* wurtzite AlN (P63mc), Zn on Al's site, charge +1, spin 1, about Cs symmetry, nucleus: N with 4 Al at 1.88 to 1.91 Å, 2.98 Å from the atom with the most spin, mean of 3 alike: HSE06 nitrogen-14 hyperfine interaction tensor eigenvalue closest to zero -0.40 MHz, ¹⁴N A-tensor eigenvalue of intermediate magnitude -0.42 MHz, A(¹⁴N) principal value (largest in magnitude) 3.71 MHz, core-polarization contribution to the ¹⁴N isotropic hyperfine coupling constant -1.32 MHz
* antipolar orthorhombic (Pbca) HfO2 with La on 6.25% of the cation sites and Nb on 6.25% of the cation sites, clamped to the polar phase's (001) plane at +2% biaxial strain, in its own lowest orientation, one quasi-random Hf28La2Nb2O64 cell: r²SCAN (remark: not checked against measurements) shortest pseudocubic lattice parameter 4.964 Å, intermediate axis length of the pseudocubic unit cell 5.172 Å, pseudocubic long-axis length 5.382 Å
* (111) face of rhodium with one palladium atom incorporated substitutionally in its first atomic layer: RPBE on rescaled rev-vdW-DF2 geometries (remark: the same calculation in rev-vdW-DF2 missed its lab check on pure metals) formation energy of substitutional Pd on the Rh site (referenced to the elemental solids) -0.17 eV, segregation energy E$_{seg}$ with respect to the same type of site at a depth of 4.3 Å (negative if this site is favoured) -0.48 eV
* bare amorphous Al2O3, F atom (in F5W; bonded to W, and to Al of the surface; F-W 2.12 Å, F-surface Al 1.78 Å) of reacted WF6 (split into F5W (on Al and O) and F (on Al)), coverage 0.90 per nm²: r²SCAN on r²SCAN+rVV10 geometries (remark: one small patch, and a learned potential made the glass; other products may be lower; less sure, as electrons probably drifted into a level that the hole pulls down) Bader charge of F with the core hole (hole charge included) -0.02 e, core-hole-induced increase in the adsorbate's Bader electron count (overestimates CT) 0.20
* amorphous SiO2 with 2.1 OSiMe3 and 2.1 OH per nm², etch step (*O)3Si(OH) + HCl(g) → (*O)3SiCl + H2O(g) (HCl replacing OH), at the Si that starts bonded to O at 1.60, O at 1.61, O at 1.62 and O at 1.65 Å, whose 1.62 Å bond breaks, 1.45 nm² cell: r²SCAN+rVV10 (remark: one patch of a glass that a learned potential made; one site of one small amorphous model) final-state length of the newly formed Si–Cl bond 2.03 Å
* the reaction CpH* → (Cp)* + H* on Al-terminated Ni2Al3(10-11): RPBE//rev-vdW-DF2 (remark: not checked against measurements) ΔE$_{r}$ (each adsorbed species calculated separately) -0.09 eV
* zinc-blende InP (F-43m), interstitial N, neutral, 1 unpaired electron, 1e20 defects/cm³: HSE06 (partly with r²SCAN force constants) + T-matrix and Boltzmann transport (remark: the same calculation in r2SCAN missed its lab check; leaves out scattering by the defect's spin or reorientation; from a small supercell, whose images affect the defect strongly; rough, as an atom is too loosely held to be harmonic) mode-averaged phonon-defect scattering rate at 0.5 THz with only the interatomic force constants (IFCs) perturbed 0.067 ns⁻¹, mode-averaged phonon-defect scattering rate at 1 THz with only the interatomic force constants (IFCs) perturbed 1.8 ns⁻¹, mode-averaged phonon-defect scattering rate at 1.5 THz with only the interatomic force constants (IFCs) perturbed 49 ns⁻¹, mode-averaged phonon-defect scattering rate at 2 THz with only the interatomic force constants (IFCs) perturbed 48 ns⁻¹, mode-averaged phonon-defect scattering rate at 3 THz with only the interatomic force constants (IFCs) perturbed 53 ns⁻¹
* bare Ru(0001), band of the umbrella of CH3 bonded to O (one mode per cell) at the reacting site before the step OMe* → O* + CH3* (earlier: OMe is adsorbed alone), 1.0 nm² cell: PBEsol (remark: such values missed their lab check in r2SCAN+rVV10) harmonic vibrational frequency 1376 cm⁻¹
* otherwise hydrogen-covered germanium (110) surface, reaction GeH3SiH3(g) → GeH2SiH3* + H* (dissociative adsorption) at two bonded surface atoms (bare Ge and bare Ge), 1.36 nm² cell: transition-state theory on HSE06-D3(BJ)//r²SCAN+rVV10 with a ωB97M-V cluster correction (remark: r2SCAN+rVV10 missed its lab check on barriers) log rate (base 10, s⁻¹ per free site) with the gas at 1 Torr as the initial state, at 300 °C -1.6, log rate (base 10, s⁻¹ per free site) with the gas at 1 Torr as the initial state, at 400 °C -1.1, log rate (base 10, s⁻¹ per free site) with the gas at 1 Torr as the initial state, at 500 °C -0.7, log₁₀ of the first-order rate constant for reaction from the adsorbed state, in s⁻¹, at 300 °C 5.1, log₁₀ of the first-order rate constant for reaction from the adsorbed state, in s⁻¹, at 400 °C 6.1, log₁₀ of the first-order rate constant for reaction from the adsorbed state, in s⁻¹, at 500 °C 6.9
* an O vacancy with added 2 F near the interface of Al2O3 on In0.5Ga0.5As(110), 0.3 Å into the amorphous Al2O3 from interface 1, the upper (110) face of In0.5Ga0.5As against Al2O3: HSE06 (remark: one site in one model; includes a wider rearrangement of the stack; not checked against measurements) passivation reaction energy relative to F$_{2}$ molecules, with the Fermi level at In$_{0.5}$Ga$_{0.5}$As midgap (negative if exothermic) -7.69 eV, passivation reaction energy (negative if exothermic) from 2 HF, releasing H2 (Fermi level at mid-gap of In0.5Ga0.5As) -1.88 eV
* amorphous SiO2 between TaN(001) electrodes with 4.0 more O per nm², Ta atom (bonded to 1 O at 2.04 Å and 5 N at 2.07 to 2.31 Å; bonded to the added O; 2.1 Å into the electrode from the electrode's outer plane) at interstitial O (3.3 Å into the electrode from the electrode's outer plane) in a stack: LAK ΔSCF on r²SCAN geometries (remark: atoms' shifts narrowly missed their lab check; one small model of the interface; includes a wider rearrangement of the stack) Ta 4f chemical shift relative to the same atom in the absence of the defect 0.50 eV
* monoclinic HfO2 (P21/c), W on Hf's site next to interstitial O, charge +1, spin 1/2, about C1 symmetry, nucleus: W with 7 O at 1.87 to 2.29 Å, part of the defect, 3.72 Å from the atom with the most spin: PBEsol on HSE06 geometries (remark: this charge is never the stable one) integrated spin magnetization in the atom's Voronoi volume 0.002 electrons
* reactant complex of the gas-phase ligand exchange Sb(N(CH3)2)3 + SiH2Cl2 → Sb(N(CH3)2)2Cl + SiH2ClN(CH3)2, singlet: PW6B95-D3(BJ)//ωB97X-D3(BJ) (remark: not checked against measurements) enthalpy at 298 K with respect to the infinitely separated reactants -39.6 kJ mol⁻¹
* amorphous SiOₓ with x = 1.75 (modelled as Si40O70), reaction Si-Si + HCl → Si-Cl + H-Si of one molecule with one Si-Si bond, at one 2.35 Å bond picked for a low transition state, with the attacked Si bonded to 3 O and 1 Si, and the leaving Si to 3 O and 1 Si at angles of 105°, 112° and 116° to the bond: r²SCAN on r²SCAN+rVV10 geometries (remark: the same calculation in r2SCAN+rVV10 missed its lab check on reaction energies; the glass is a bond-switching model) energy of reaction from the separated gas molecule and glass, negative when energetically favored -0.17 eV
* β-Si$_{3}$N$_{4}$, complex formed by Hf substituting for Si and Mg substituting for Si, charge -1, spin 1/2, about Cs symmetry, nucleus: N with 3 Si at 1.72 to 1.74 Å, 2.73 Å from the atom with the most spin, mean of 2 alike: DD-PBE0 on HSE06 geometries isotropic ¹⁴N hfcc 1.81 MHz, dipolar hyperfine coupling T of ¹⁴N (A∥ = A$_{iso}$ + 2T) 1.28 MHz, ¹⁴N quadrupole coupling constant e²qQ/h -2.31 MHz, integrated spin magnetization in the atom's Voronoi volume 0.018 electrons
* 2-atom Co cluster on bare CoSi2(111), ending in a Si-Co-Si trilayer, lowest form found, unreacted with the surface: r²SCAN+rVV10 (remark: this method missed its lab check; the flat form isn't level) cluster binding energy per atom vs. separated adatoms on the surface (positive = bound) -0.82 eV, single-atom removal energy, referenced to an isolated adatom on the surface -1.64 eV, E$_{bind}$ per atom, free-atom reference (positive = stable) 4.70 eV
* tetragonal SrTiO$_{3}$ (I4/mcm), Mo substituting for Ti, charge +1, spin 1/2, about C1 symmetry, nucleus: Mo with 6 O at 1.86 to 2.02 Å, part of the defect and with the most spin: r²SCAN on HSE06 geometries (remark: transition-metal guests' couplings missed their lab check; some of the distortion may be the host's own; the orbital term is left out, and may be large) isotropic ⁹⁵Mo hyperfine coupling a 72.6 MHz, anisotropic ⁹⁵Mo hyperfine constant b (A∥ = a + 2b) 25.5 MHz
* reaction Cu(P(CH3)3)(Cp)* + H* → Cu(P(CH3)3)* + CpH* on Al/Cu-terminated θ-CuAl2(101): harmonic transition-state theory on RPBE//rev-vdW-DF2 (remark: a bond is so stretched that an adsorbate may be little more than its pieces; only an estimate, as no saddle converged) common logarithm of the rate constant of the forward reaction in s⁻¹ per site, at 200 °C and unit coverages 5.7, common logarithm of the rate constant of the forward reaction in s⁻¹ per site, at 300 °C and unit coverages 6.9, common logarithm of the rate constant of the forward reaction in s⁻¹ per site, at 400 °C and unit coverages 7.8
* amorphous HfO2 on amorphous In3GaZn2O8, model's 4 O atoms bonded to three Hf and one Zn in the amorphous HfO2 in a stack: PBEsol on HSE06 geometries (remark: atoms' shifts narrowly missed their lab check; one small model of the interface) mean initial-state O 1s BE shift vs. the mean line inside the a-HfO$_{2}$ 0.18 eV, minimum initial-state O 1s core-level shift relative to the mean line inside the amorphous HfO$_{2}$ 0.05 eV, highest initial-state contribution to the oxygen 1s binding-energy shift relative to the mean line inside the a-HfO$_{2}$ 0.32 eV
* palladium silicide (Pd$_{2}$Si) (P$\bar{6}$2m), Cr substituting for Si, the lowest of the inequivalent sites: optB86b-vdW on r²SCAN geometries (remark: not checked against measurements) solution energy of Cr relative to bulk Cr and bulk Si 2.54 eV
* non-crystalline Ga-Zn oxide of metal composition Ga:Zn = 1:5, O atom (bonded to 4 Zn; 2.70 Å from the defect) at interstitial H (charge -1; as H on metal; nearest metals Zn at 1.7 Å, Ga at 1.8 Å, Zn at 2.2 Å, Zn at 3.0 Å and Zn at 3.1 Å): r²SCAN (remark: such values missed their lab check; a learned potential made the glass; usually not the lowest form at this charge; the sign means little, as η is near 1) ¹⁷O quadrupole coupling C_Q (eQV_zz/h) -1.74 MHz, EFG asymmetry parameter η 0.96
* intermetallic TiAl (P4/mmm), bound Ar–vacancy pair, with the vacancy on the Ti site,, Ar next to 4 Ti and 8 Al: r²SCAN (remark: run without spin, though r2SCAN would give the crystal moments) minimum Ar-Ti distance 2.81 Å, minimum Ar-Al distance 2.97 Å, off-center displacement of Ar from the vacancy at the nearest ideal Ti site 0.00 Å
* bare cubic TaN(100), distorted, N atom (in C6H18N3Sn; bonded to 2 C and Sn) of reacted Sn(NMe2)4 (split into C6H18N3Sn (on Ta) and C2H6N (on Ta)), coverage 0.65 per nm²: r²SCAN ΔSCF on r²SCAN+rVV10 geometries (remark: its lab check passed, but had no case like this; the thin slab distorts; the surface is metastable, as it has a lower form; the slab is probably too thin, so it may be 0.4 eV off; other products may be lower) N 1s BE shift from the substrate line (initial-state part only) -1.18 eV
* nickel silicide (NiSi) (Pnma), Nb at an interstitial site: r²SCAN (remark: not checked against measurements; it pushes an atom of Ni off its site) heat of solution of Nb from bulk niobium 2.48 eV
* an O vacancy with added N near the interface of amorphous HfO2 on amorphous InGa3Zn2O8, 1.4 Å into the amorphous InGa3Zn2O8 from interface 1: r²SCAN (remark: one site in one model; includes a wider rearrangement of the stack; a lower state of another sort isn't counted; a lower structure may be missing; an unsure charge correction; not checked against measurements) binding energy of N relative to a free N atom (positive if bound), charge state +2 before and after binding 2.06 eV
* hydroxylated monoclinic ZrO2(-111), with 4.5 bridging OH per nm², O atom (bonded to H and C, and to Zr of the surface; donating an H bond to O) of intact adsorbed CF3COOH, coverage 0.75 per nm²: r²SCAN+rVV10 (remark: at best metastable, as a reacted form is lower; a bond of the surface opens) internuclear distance of the oxygen-hydrogen bond 0.99 Å, internuclear distance of the oxygen-carbon bond 1.43 Å, d(O–Zr_surf) 2.66 Å, H···O distance of the donated hydrogen bond 1.67 Å, height above the topmost non-hydrogen atom of the adsorbate-free surface 0.7 Å
* Mo (Im$\bar{3}$m), ordered alloy formed by replacing 1 out of every 16 Mo atoms with Ag, neutral Mo15Ag cell of symmetry Pm-3m, in tension along [100], other stresses relaxed: r²SCAN lateral strain ε$_{lat}$ normal to the plane containing the load axis and [010] at 1% longitudinal tensile strain -0.3 %, lateral strain ε$_{lat}$ normal to the plane containing the load axis and [010] at 2.5% longitudinal tensile strain -0.7 %, lateral strain ε$_{lat}$ normal to the plane containing the load axis and [010] at 5% longitudinal tensile strain -1.4 %, lateral strain ε$_{lat}$ normal to the plane containing the load axis and [010] at 7.5% longitudinal tensile strain -2.1 %, lateral strain ε$_{lat}$ normal to the plane containing the load axis and [010] at 10% longitudinal tensile strain -2.9 %, lateral strain ε$_{lat}$ normal to the plane containing the load axis and [010] at 11.2% longitudinal tensile strain -3.3 %
* α-Ga2O3 (R-3c) with W on 1.56% of the Ga sites (6.5×10²⁰ cm⁻³), periodic array of neutral dopants, at the undoped r2SCAN lattice, no spin-orbit coupling: LAK on r²SCAN geometries (remark: not checked against measurements; other states lie between the host-like edges) energy separation of filled and empty bands in the doped crystal at the calculated k-points 0.223 eV
* W(110)-(2×1) with 0.5 ML of O in threefold hollow sites, surface W atom (bonded to 2 O, H and 10 W; 1.2 Å below the adsorbate-free surface's top heavy atom; one of 2 alike) beside the adsorbed product of the step H2 → H* + H* (H2 dissociates at a bond to H), coverage 0.88 per nm²: r²SCAN+rVV10 (remark: the product may have lower forms) length of the shortest tungsten–oxygen bond 2.03 Å, maximum W–O bond length 2.09 Å, internuclear distance of the tungsten-hydrogen bond 2.11 Å, minimum W–W bond length 2.66 Å, upper end of the W–W bond-length range 3.21 Å
* 5-fold site on the ScF$_{3}$(100) surface, ligand transfer F* + HBr → Br* + HF, which hands Br to a top Sc atom (originally bonded to 5 F), 1.62 nm² cell: r²SCAN+rVV10 (remark: the saddle covers only a later part of the step; the saddle may be that of another motion) Bader charge of the reacting Sc atom in the activated complex 2.24 e, Bader charge of the reacting F atom in the activated complex -0.74 e, Bader charge of the reacting H atom in the activated complex 0.75 e, Bader charge of the reacting Br atom in the activated complex -0.66 e
* F on O's site in amorphous Ga-Zn oxide (Ga:Zn = 5:1), at an O site originally bonded to Ga at 1.83 Å, Ga at 1.84 Å, Ga at 1.92 Å: HSE06 (remark: a learned potential made the glass; not checked against measurements; one site in one model; one of its charges may have a lower form; the ion has left its site, so it's more like an interstitial near a neutral vacancy; includes a lasting rearrangement of the glass) charge-state transition level (+/-) under the CBM 0.18 eV
* amorphous MgAl2O4, one He atom, at one cell's bottleneck, in a ring of 3 Al, 1 Mg and 4 O atoms, centred 1.67 Å from the nearest atom of the undisturbed glass, closest contact He to Al 2.06 Å: r²SCAN+rVV10 (remark: a learned potential made the glass) length of the activated jump 4.8 Å, largest shift in position of a glass atom from before to after the hop 0.8 Å, energy barrier for that single jump from its higher-energy side at coarser settings 0.50 eV, E$_{TS}$ − E(deeper site) for that single hop at coarser settings 0.90 eV